Task: estimate the DFT (LDA) result for CsMg₄As₃ in P4/mmm.
Answer: calculated minimum direct band gap 1.278 eV

Q: What does evGW0@PBEsol give for In2GaAl3N6 in P31m?
A: The calculated minimum direct band gap is 2.705 eV.

Task: estimate the r²SCAN+D3(BJ) result for CsKS in F-43m.
Answer: calculated minimum direct band gap 2.944 eV

Q: What does MS0 give for Sn2HgZn3Te6 in P3m1 (remark: doubtful: the gap is so narrow that the bands may be crossed or inverted)?
A: The calculated minimum direct band gap is 0.378 eV.